Computed values

compound; symmetry; system; functional; remark; result
chalcopyrite MgSiAs₂; I4̄2d; -; first-order quasi-harmonic phonons in HSE06 (with r2SCAN's k-mesh correction); -; highest thermal expansion in any direction at 300 K by HSE06 8.8 10⁻⁶/K
hexagonal CaAs₂O₆; P6₃/mcm; wavelength: 193, thickness: 2000, diameter: 80, bias: 5, gap: HSE06, bands: semilocal; AMSET (on r2SCAN's bands); -; "mobility of electrons in the photodiode 63.8 cm²/(V s); mobility of holes in the photodiode 4.6 cm²/(V s)"
monoclinic LaTa₂O₅N; P2₁; -; DFT (r2SCAN); -; formation energy -3.0 eV per atom
Ir3OsP3Te3Se2; R3; -; r2SCAN+rVV10; -; formation energy -0.4 eV per atom
rhombohedral Nd₄Ti₃O₁₂; R3̄; (112̄3) facet; DFT (r2SCAN); -; surface energy 1.3 J/m²
monoclinic La₂CdPdO₆; P2₁/c; -; DFT (r2SCAN); -; lattice thermal conductivity in its best direction at 300 K by the Boltzmann equation in r2SCAN 3.15 W/(m K)
rhombohedral CoCrO₃; R3̄; temperature: 300; DFT (r2SCAN); without scattering by spins; "lattice thermal conductivity in its best direction at 300 K by the Boltzmann equation in r2SCAN 66.35 W/(m K); mean lattice thermal conductivity with one isotope of each element at 300 K by the Boltzmann equation in r2SCAN 60.01 W/(m K); lattice thermal conductivity along a at 300 K by the Boltzmann equation in r2SCAN 56.02 W/(m K); lattice thermal conductivity along b at 300 K by the Boltzmann equation in r2SCAN 56.02 W/(m K); lattice thermal conductivity along c at 300 K by the Boltzmann equation in r2SCAN 66.35 W/(m K)"
orthorhombic PdPtBe₄; Pmn2₁; spin-orbit: if heavy; the Boltzmann equation for a metal (r2SCAN, scaled by Ziman's formula, with PBEsol's spin-orbit correction); -; phonon-limited resistivity at 77 K by Ziman's formula in r2SCAN, with any correction for spin-orbit coupling 2.34 μΩ cm
trigonal Sn₂Sb₂Te₂Se₃; P3̄m1; -; DFT (r2SCAN); -; "density 5.97 g/cm³; energy above competing phases 17 meV/atom; cohesive energy 2.93 eV/atom"
CuNi8F24; Pmmm; -; DFT (r2SCAN); -; "density 4.35 g/cm³; energy above competing phases 39 meV/atom; cohesive energy 3.85 eV/atom; states at Fermi level 0.21 per eV per atom"
Mg3NiO4; R-3m; temperature: 300; r2SCAN+U; without scattering by spins; "lattice thermal conductivity in its best direction at 300 K by the Boltzmann equation in r2SCAN+U 27.46 W/(m K); mean lattice thermal conductivity with one isotope of each element at 300 K by the Boltzmann equation in r2SCAN+U 25.64 W/(m K); lattice thermal conductivity along a at 300 K by the Boltzmann equation in r2SCAN+U 27.46 W/(m K); lattice thermal conductivity along b at 300 K by the Boltzmann equation in r2SCAN+U 27.46 W/(m K); lattice thermal conductivity along c at 300 K by the Boltzmann equation in r2SCAN+U 16.72 W/(m K)"
RuRh3Be16Al4; P3m1; -; phonons alone in PBEsol, at 300 K; -; mean free path of electrons at 300 K 18.4 nm